DFT results

[transition-state theory on HSE06-D3(BJ)//r2SCAN+rVV10 with a CCSD(T) cluster correction] hydrogen-covered (110) surface of silicon, reaction GeCl4(g) + H* → GeCl3* + HCl(g) (exchange with a surface group; the two bonds swap partners) at a surface Si atom, simulation box cross-sectional area: 1.25 nm2 (remark: not checked against measurements): log10 of the first-order rate constant in s⁻¹ for barrier crossing from the adsorbed state at 800 °C = 0.6, log10 of the first-order rate constant in s⁻¹ for barrier crossing from the adsorbed state at 1000 °C = 2.6
[rev-vdW-DF2] *CH3CH2CH2CH → *CH3CH2CH2C + *H on the Al/Ni-terminated NiAl(110) facet: length of the breaking C-H bond in the transition state = 1.58 angstrom, magnitude of the TS imaginary frequency with the slab atoms held fixed = 733 cm-1, total net Bader charge of the adsorbed species in the TS geometry = -1.15 e, ZPE(TS) − ZPE(reactant state) = -0.12 eV
[a collision-limit estimate on ωB97M(2)//PBE0-D3(BJ)] gas-phase reaction Al(nPr)3 → Al(nPr)2 + nPr (remark: not checked against measurements): upper-limit estimate of log10(k_∞ / s⁻¹) at T = 200 °C = -15.7, upper-limit estimate of log10(k_∞ / s⁻¹) at T = 300 °C = -9.2, upper-limit estimate of log10(k_∞ / s⁻¹) at T = 400 °C = -4.7
[r2SCAN] amorphous form of In2O3, O atom (bonded to 4 In; 3.69 Å from the defect) at interstitial H (charge -1; as a hydroxyl; nearest metals In at 2.9 Å, In at 2.9 Å, In at 2.9 Å, In at 3.0 Å and In at 3.0 Å) (remark: not checked against measurements; a learned potential made the glass; it may ionize in a larger cell; metals trap two of the electrons, and in HSE06 such forms are almost never as stable as charge +1; includes a lasting rearrangement of the glass; without the cell's charged background, about 0.2 eV higher per unit of positive charge; with the core hole its sign may differ): initial-state O 1s core-level binding energy shift relative to the O average in the defect-free film = 0.38 eV, ΔE_B(O 1s, initial state) with respect to the same site in the defect-free cell = 0.23 eV
[optB88-vdW//r2SCAN+rVV10] amorphous Al2O3 surface with an OH density of 7.2 nm⁻², reaction O-H* + MoCl5 → O-MoCl4* + HCl at a full inhibitor layer of dichlorodimethylsilane (bound by SiMe2Cl2 + H* → SiC2H6Cl* + HCl; 3.6 per nm²), 1.11 nm² of surface per supercell (remark: not checked against measurements; from a constrained structure, not a true saddle; one patch of a glass that a learned potential made; the slab has a lower form): E_TS relative to the separated reactants = 4.09 eV, transition-state energy relative to the adsorbed state = 4.75 eV, ΔE_TS, inhibited minus uninhibited surface, each at its best site = 5.32 eV
[transition-state theory on optB88-vdW//r2SCAN+rVV10] amorphous Ta2O5 surface with an OH density of 4.7 nm⁻², H2O adsorbed on a full inhibitor layer of acetic acid (bound by AcOH + OH* → C2H3O2* + H2O; 3.9 per nm²), 1.27 nm² of surface per supercell (remark: r2SCAN+rVV10 missed its lab check on layers' densities and losses; includes a rearrangement of the surface; one patch of a glass that a learned potential made; the reference surface relaxed to a lower form; the slab has a lower form): Arrhenius parameter E_a of molecular desorption at 250 °C = 1.02 eV, log10 of the first-order rate constant for molecular desorption in s⁻¹ at 150 °C = 5.2, log10 of the first-order rate constant for molecular desorption in s⁻¹ at 250 °C = 7.5, log10 of the first-order rate constant for molecular desorption in s⁻¹ at 350 °C = 9.1, log10 of the first-order rate constant for molecular desorption in s⁻¹ at 450 °C = 10.2
[PBE0-D3(BJ)//ωB97X-D3(BJ)] gas-phase dissociative electron attachment e⁻ + MgCp(NCO) → MgCp + NCO⁻ (remark: not checked against measurements): thermodynamic threshold energy at 0 K = 1.31 eV
[RPBE] B2 RuAl (Pm-3m), In on Al's site (remark: not checked against measurements): elastic dipole P, with P_ij = P δ_ij (positive for expansion of the host) = 9.0 eV